Computed values

compound  space group  method  remark  alloy formation enthalpy from the C2/m parent compounds Nb$_2$O$_5$ and V$_2$O$_5$ [meV per atom]
triclinic NbVO$_5$  #2  mBEEF  doubtful: it includes the strain energy of another functional's geometry  23.17